Calculated properties

pair of neutral Y and Tl atoms in vacuum, lowest electronic state found, interaction energy divided by the bare nuclear Coulomb repulsion / scalar-relativistic r2SCAN (remark: not checked against measurements; lacks spin-orbit coupling, which matters here) / screening function φ(1.1 Å) 0.00436 / screening function φ(1.2 Å) 0.00316 / screening function φ(1.3 Å) 0.00231 / screening function φ(1.4 Å) 0.00170 / screening function φ(1.5 Å) 0.00126 / screening function φ(1.6 Å) 0.000925
bare a-Al₂O₃ slab, reaction AlCl3(TMEDA)* + 3 H* (on O) → Al vacancy holding 3 H + AlCl3(TMEDA)(g) (TMEDA = tetramethylethylenediamine) at a top Al atom (originally bonded to 3 O), surface area of 1.11 nm² per cell / ωB97M-V//r2SCAN+rVV10 (remark: not checked against measurements; a state may be metastable; one patch of a glass that a learned potential made) / desorption energy (E_des) of the etch product 2.29 eV